Computed values

- HfTi₂N₂ (100) surface (Immm, no. 71), 9.3 Å thick film: r²SCAN computed Eg 0.00 eV
- NbRu₃, (0001)-oriented slab, thickness ~9 Å, Pt replacing the outermost Ru atoms: rev-vdW-DF2 computed Eg 0.00 eV
- KNa₂VO₄, (100)-oriented slab, approximately 14 Å thick, indexed in the unit cell of the ordered structure: r²SCAN computed Eg 3.85 eV
- Sr₄Cd₂BiSb₃ (Cm, no. 8): TASK computed Eg 1.38 eV
- Sr₃LaAg₂Zn₂ (Cm, no. 8): vdW-DF2 computed Eg 0.00 eV
- Ca₂Ag (P-62m, no. 189): r2SCAN+SOC computed Eg 0.00 eV
- Ba₂CdZnO₂S₂ (11-20) surface (P3m1, no. 156), 10.2 Å thick film: HISS computed Eg 3.85 eV
- GaVO₄ (P2/c, no. 13): B1WC computed Eg 2.82 eV
- Pd (Fm-3m): PBEsol computed Eg 0.00 eV; vs experiment: band gap = 0 eV (a metal, no gap)
- Y₂PtTe (11-20) surface (R3m, no. 160), 10.3 Å thick film: r2SCAN+SOC computed Eg 0.00 eV
- Au₂SnSb (11-20) surface (R-3m, no. 166), 6.1 Å thick film: r²SCAN computed Eg 0.00 eV
- In₅Sn (10-10) surface (R32, no. 155), 4.9 Å thick film: HSEsol computed Eg 0.00 eV
- KSrSb (P6₃/mmc, no. 194): HISS computed Eg 1.32 eV
- LaYBC₂ (100) surface (I4mm, no. 107), 5.6 Å thick film: r2SCAN+SOC computed Eg 0.00 eV
- CsO₃Br (11-20) surface (R3m, no. 160), 12.9 Å thick film: HSE06 computed Eg 6.07 eV
- AgCl (P42/mnm), (110) surface, 7.5 Å film: HSE06 (remark: doubtful: the cells may differ in a second way, such as a distortion that only some of them made, so their differences needn't come from the stated change) computed Eg 3.32 eV; vs experiment: bulk AgCl (rock-salt, Fm-3m): band gap = 3.2 eV (300 K, indirect)
- V₅CoPt₄ (110) surface (P4/mmm, no. 123), 5.6 Å thick film: HSE06 computed Eg 0.00 eV
- Mg3Ir2PtIn3 (P-62m), (10-10) surface, 13.2 Å film: r2SCAN+SOC computed Eg 0.00 eV
- RhPdGa (I4mm), (110) surface, 12.3 Å film: PBEsol computed Eg 0.00 eV
- Zr₃Ti₃Ge₂Si (10-10) surface (P-62m, no. 189), 12.1 Å thick film: HSE06 computed Eg 0.00 eV
- Ti₂NiPd (Cmmm, no. 65): HSE06 computed Eg 0.00 eV
- Ag2CuInSe4 (I-42m), (100) surface, 7.1 Å film: PBEsol+DMFT computed Eg 0.00 eV
- Li8Te3SeO16 (P2): DD-PBE0 computed Eg 5.01 eV
- BaAl₂Si₂ (101) surface (I4/mmm, no. 139), 12.0 Å thick film: HSE06 computed Eg 0.00 eV